DFT results

When LaYCo [Immm, no. 71] is calculated with r2SCAN, the E_f is -0.03 eV per atom.